Computed values

## NiCp adsorbed on Al/Ni-terminated NiAl(110) precovered with 12.8 Al per nm², simulation cell of 0.94 nm² in the surface plane
RPBE//rev-vdW-DF2 results
remark: the same calculation in rev-vdW-DF2 missed its lab check on clean surfaces
formation energy (against Ni(s), CH4(g) and H2(g)): 5.30 eV
change in adsorption energy from the clean surface (positive if weaker): -0.86 eV

## interstitial H atom near the interface of a SiO2 layer on Si(110), 0.0 Å into the Si from interface 2, bonded to 1 O at charge +1, bonded to 1 Si at charge -1, Fermi level at the VBM of Si, against H2 molecules
HSE results
remark: one site in one model; its depth differs with its charge; not checked against measurements
formation energy (charge +1): 0.37 eV

## CHCO adsorbed on Ru(0001) already carrying 11.8 O adatoms per square nanometre, simulation cell of 1.02 nm² in the surface plane
r2SCAN+rVV10//rev-vdW-DF2 results
remark: the same calculation in rev-vdW-DF2 missed its lab check on clean surfaces; an adsorbed state may be short-lived
formation energy (against CH4(g), H2O(g) and H2(g)): 3.72 eV
change in adsorption energy from the clean surface (positive if weaker): 1.47 eV

## SiI3* on Co/Si-terminated CoSi(100) precovered with 7.7 O*/nm², simulation cell of 1.17 nm² in the surface plane
RPBE//rev-vdW-DF2 results
remark: the same calculation in rev-vdW-DF2 missed its lab check on clean surfaces; the surface itself rearranges; the layer rearranges into a lower form than its reference; the layer has a lower arrangement that the search missed
formation energy (against HI(g), SiH4(g) and H2(g)): -2.73 eV

## cyclo-C(CH3)CH2CH2CHCH adsorbed on the Al/Sc-terminated Al3Sc(111) surface
RPBE//rev-vdW-DF2 results
remark: the same calculation in rev-vdW-DF2 missed its lab check
formation energy (against CH4(g) and H2(g)): 6.69 eV

## COH(ads) on TaSi2(10-12) with Si termination
optB88-vdW//rev-vdW-DF2 results
remark: the same calculation in rev-vdW-DF2 missed its lab check
formation energy (against CH4(g), H2O(g) and H2(g)): 1.71 eV

## low-density amorphous InGaZnO4 (5.53 g/cm³) with one O atom replaced by F, O site with In nearest neighbors at 2.13, 2.16, 2.22 and 2.34 Å before doping, EC − EF = 0, energies referred to ½F2 and ½O2
r²SCAN results
remark: a learned potential made the glass; not checked against measurements; one site in one model; the ion has left its site, so it's more like an interstitial near a neutral vacancy; includes a lasting rearrangement of the glass
formation energy (charge -1): -0.26 eV

## atomic H adsorbed on Ir(111) precovered with 1.2 (EtCp) per nm², 1.61 nm² cell
RPBE//rev-vdW-DF2 results
remark: the same calculation in rev-vdW-DF2 missed its lab check on clean surfaces
formation energy (against H2(g)): -0.21 eV